Simulation summary

Crystal & Symmetry & Method & Magnetic moment [μB/atom] \\
\hline
MgGeTe2 & P-3m1 & r2SCAN+rVV10 & 0.00 \\